Simulation summary

Within r2SCAN+rVV10, a bilayer of GaSe-type Ga2SSe (Se-Ga-Ga-S from the bottom) on GaSe in AbbA CbbC stacking (sites lettered from the bottom, anions in capitals, strained to a common lattice) (remark: not checked against measurements) is found to have a valence band edge vs. the vacuum level above the top surface (at 0.17 of the way along Γ→K) of -6.009 eV, a projected weight of the highest-energy valence band state on layer 1 from the bottom of 48 %, a projected weight of the highest-energy valence band state on layer 2 from the bottom of 52 %, an E<sub>C</sub>(Γ) − E<sub>vac</sub>,top of -3.886 eV, a fraction of the CBM state localized on layer 1 from the bottom of 21 % and a fraction of the CBM state localized on layer 2 from the bottom of 79 %.

Within rev-vdW-DF2, a bilayer of H-MoSTe (S-Mo-Te from the bottom) in AbA BaB stacking (stacking listed bottom to top, anions in uppercase) (remark: not checked against measurements; rough, as the gap is nearly or fully closed) is found to have a valence band edge referenced to the upper vacuum level of -3.543 eV and an E<sub>CBM</sub> w.r.t. the vacuum above the top surface of -3.531 eV.

Within DFT (LDA), monolayer Pb<sub>2</sub>SSe in the SnS structure, Pb and S on top, Pb and Se at the bottom (energy-minimized from a polar starting model) (remark: not checked against measurements; it has no polar well) is found to have a valence band edge referenced to the upper vacuum level of -4.447 eV and an E<sub>CBM</sub> w.r.t. the vacuum above the top surface of -3.268 eV.

the AbbA BccB-stacked GaSe-type Ga<sub>2</sub>SeTe bilayer, upper layer Te-Ga-Ga-Se and lower layer Se-Ga-Ga-Te from the bottom (stacking listed bottom to top, anions in uppercase) was studied in rev-vdW-DF2 with spin-orbit coupling (remark: not checked against measurements), where its vacuum-aligned VBM at Γ (upper-side vacuum) equals -5.335 eV, its projected weight of the highest-energy valence band state on layer 1 from the bottom equals 38 %, its projected weight of the highest-energy valence band state on layer 2 from the bottom equals 62 %, its E<sub>C</sub>(Γ) − E<sub>vac</sub>,top equals -4.638 eV, its fraction of the CBM state localized on layer 1 from the bottom equals 52 % and its fraction of the CBM state localized on layer 2 from the bottom equals 48 %.